DFT results

compound; method; AMSET input high-frequency relative permittivity
tetragonal ZnP2; perturbation theory (r²SCAN); 9.0